DFT results

[r2SCAN+rVV10] non-crystalline Ta2O5, reaction Ta-O + HF → Ta-F + H-O of one molecule with one Ta-O bond, in the product formed at one 2.01 Å bond chosen for its low-lying saddle point, between the attacked Ta (bonded to 5 O) and the leaving O (bonded to 3 Ta, at 100° and 141° to the bond) (remark: a learned potential made the glass; the attacked bond doesn't fully break): internuclear distance r between the attacked tantalum and the leaving oxygen = 2.22 Å, r(Ta_attacked–F_molecule) = 1.93 Å, distance between the F of the molecule and the transferred H = 1.95 Å, distance between the leaving O and the transferred H = 0.98 Å